Calculated properties

Calculations on the reaction WF6 → WF5* + F* (dissociative adsorption) on (2×1) oxygen-covered Mo(110) surface at half-monolayer coverage in threefold sites (surface cell area 1.12 nm²) with r2SCAN+rVV10 (remark: a structure isn't fully relaxed) yield a qB(reacting Mo, TS) of 0.56 e, a qB(reacting O, TS) of -1.18 e, a qB(reacting W, TS) of 3.28 e and a qB(reacting F, TS) of -0.72 e.